Crystal; Symmetry; Case; Method; Result
Mg3ZnSe4; Amm2; +2% biaxial strain in the (010) plane; GGA-PBEsol; "strain energy 4.699 meV/atom; mean in-plane stress σ_∥ (positive = tensile) 1.420 GPa"
Mg3La3Zn2Al; P-62m, no. 189; -; r²SCAN; "density 4.644 g/cm³; ⟨d_NN⟩ 3.042 angstrom; lattice constant a 7.535 angstrom; c-axis length 4.707 angstrom; mean bond length between the La site and its 11 nearest neighbours 3.435 angstrom"
Ru6ZnGaSn4; P6/mmm, no. 191; -; MACE-MPA-0 (machine-learned potential); average volume per atom 18.9 Å³ per atom
ZrSe3; P2_1/m, no. 11; -; LDA; electronic density of states near the Fermi level (within about 0.4 eV) 0.182 states/eV per atom